Simulation summary

Task: estimate the r²SCAN result for an O atom (bonded to 2 In, 1 Ga and 1 Zn; 3.82 Å from the defect) at interstitial H (charge -1; as H on metal; nearest metals Ga at 1.6 Å, In at 2.5 Å, In at 2.5 Å, Zn at 2.6 Å and Ga at 2.6 Å) in low-density non-crystalline InGaZnO4 (mass density 5.53 g/cm³) (remark: not checked against measurements; a learned potential made the glass; usually not the lowest form at this charge; without the cell's charged background, about 0.2 eV higher per unit of positive charge; with the core hole its sign may differ).
Answer: O 1s XPS binding energy shift (initial-state approximation) referenced to the mean of all O sites in the defect-free film 0.15 eV and O 1s binding energy shift without final-state effects, relative to the same atom in the absence of the defect -0.14 eV

Q: What does B2GP-PLYP-D3(BJ)//ωB97X-D3(BJ) give for dissociative electron attachment to gas-phase SnBr2I yielding SnBrI⁻ + Br (remark: not checked against measurements)?
A: The Eth (thermochemical, 0 K) is -0.29 eV.

Q: What does r²SCAN+rVV10 give for wurtzite Al0.67Sc0.33N with carbon and oxygen impurities occupying 2.08% and 2.08% of the anion sublattice, respectively (stress-free, one quasi-random Al32Sc16CN46O cell)?
A: The mass density is 3.388 g cm⁻³, the effective polar phonon wavenumber perpendicular to c is 612 cm^-1 and the effective polar phonon frequency along c is 482 cm^-1.

Q: What does r²SCAN with HSE06 band edges + a polaron self-interaction correction give for tin incorporated on the titanium sublattice in anatase TiO2 (I41/amd) (remark: a charge may not be stable; the host's gap is unsure; the carriers probably lie mostly on the host's atoms)?
A: The (+1/0) charge transition level above the VBM is 0.53 eV and the (+1/0) charge transition level below the CBM is 3.11 eV.

Task: estimate the r²SCAN with HSE06 band edges result for phosphorus incorporated on the cadmium sublattice in zinc-blende CdS (remark: an unsure finite-size correction).
Answer: (+3/+1) charge transition level above the VBM 0.89 eV and (+3/+1) charge transition level below the CBM 1.22 eV

Q: What does CCSD(T)//ωB97X-D3(BJ) give for gaseous PH2(OH) (name: hydroxyphosphine) (remark: not checked against measurements)?
A: The vertical IE is 10.03 eV and the adiabatic ionisation energy is 9.20 eV.

Task: estimate the GGA-PBEsol result for monoclinic (P21/c) Hf0.5Zr0.5O2 with Ca on 6.25% of the cation sites and W on 6.25% of the cation sites (stress-free, one quasi-random Hf14Zr14Ca2W2O64 cell) (remark: not checked against measurements).
Answer: total energy relative to the ferroelectric orthorhombic phase (Pca21) -45.1 meV per formula unit

Q: What does rev-vdW-DF2 give for CH3C(CH3)NCCH2(ads) on CoSi2(111) with Si termination?
A: The net adsorbate charge (Bader partitioning of the electron density) is -1.12 e, the work function change upon adsorption at one adsorbate per 1.12 nm² is -1.43 eV and the highest harmonic wavenumber of the adsorbate is 3052 cm^-1.

Task: estimate the rev-vdW-DF2 on r²SCAN+rVV10 geometries result for one Ga atom on free-standing monolayer 1H-MoS2 with two neighbouring empty S columns (remark: not checked against measurements; leaving the opening costs more).
Answer: barrier to cross the sheet from its landing position 1.56 eV

Task: estimate the one-shot HSE06 on r²SCAN+rVV10 orbitals and geometries result for an isolated slab with 6 metal-atom layers built from bulk non-polar Pbcn ZrO2 in the (100) orientation (indexed on a 5.0 × 5.6 × 5.2 Å cell, in-plane lattice relaxed, with areas as cut, bare) (remark: not checked against measurements; the Pbcn crystal isn't quite a minimum; the film left that phase as it relaxed, and what it became depends on the search; the k-mesh can miss a band edge).
Answer: depth of the valence band maximum below the higher of the two surface vacuum levels 8.34 eV, ionization potential (IP) at the face with the lower vacuum level 8.08 eV, depth of the conduction band minimum below the higher of the two surface vacuum levels 3.33 eV, E_vac − E_CBM on the side where the vacuum level is lower 3.07 eV and computed band gap (counting any surface states) 5.01 eV

Task: estimate the rev-vdW-DF2//r²SCAN+rVV10 result for the reaction GeH4(g) → GeH3* + H* (dissociative adsorption) at the two atoms of one dimer (bare Ge and bare Ge) on clean Si0.75Ge0.25(001)-(2×1) at the in-plane lattice constant of Si (−1.0% strain) (2.36 nm² cell) (remark: not checked against measurements; one random arrangement of the alloy).
Answer: adsorption energy before reaction (negative if bound) -0.36 eV and ΔE_rxn from the separated reactants to the product -1.40 eV

Task: estimate the harmonic transition-state theory on optB88-vdW//rev-vdW-DF2 result for the elementary step Rh(CH3)(PF3)2* + * → Rh(PF3)2* + CH3* on Rh(211) (remark: the same calculation in rev-vdW-DF2 missed its lab check on barriers).
Answer: log10 of the forward rate coefficient in s⁻¹ at 200 °C 12.3, log10 of the forward rate coefficient in s⁻¹ at 300 °C 12.5, log10 of the forward rate coefficient in s⁻¹ at 400 °C 12.6 and log₁₀(k_−1/s⁻¹), reverse step, per site with θ = 1 for each reacting adsorbate, T = 300 °C 5.5

Task: estimate the r²SCAN+SOC + Boltzmann transport with a constant mean free path result for CsRh2As2 (I4/mmm) (r2SCAN structure) (remark: not checked against measurements).
Answer: relative resistivity change in a transverse magnetic field (orbital effect, averaged over three axes, B times mean free path of 100 T nm) 0.73 %, relative resistivity change in a transverse magnetic field (orbital effect, averaged over three axes, B times mean free path of 1000 T nm) 33 %, orbital Δρ/ρ (B ∥ I, three-axis average, Bℓ = 100 T nm) 0.20 % and orbital Δρ/ρ (B ∥ I, three-axis average, Bℓ = 1000 T nm) 12 %

Q: What does r²SCAN-D4//ωB97X-D3(BJ) give for I⁻ formation from gaseous ScCl2I by electron-induced ion-pair dissociation, leaving ScCl2⁺ (remark: not checked against measurements)?
A: The Eth (thermochemical, 0 K) is 7.74 eV.

Task: estimate the HSE result for interstitial Zn in 2H-MoTe2 (P63/mmc) (remark: a lower state may be missing; a less sure level; this method missed its lab check).
Answer: (+1/0) charge transition level above the VBM 0.71 eV and (+1/0) charge transition level below the CBM 0.50 eV

Q: What does r²SCAN+rVV10 give for a surface Hf atom (bonded to 6 O and H, and to C of the adsorbate; 1.6 Å below the adsorbate-free surface's top heavy atom) beside intact adsorbed ZnEt2 on hydroxylated monoclinic HfO2(-111) surface (2.3 terminal OH/nm², 2.3 bridging OH/nm²) (coverage 0.76 per nm²)?
A: The distance from Hf to its nearest bonded O neighbour is 2.03 Å, the longest Hf-O bond distance is 2.21 Å, the Hf-H bond distance is 2.29 Å and the Hf(surface)-C(adsorbate) bond distance is 2.61 Å.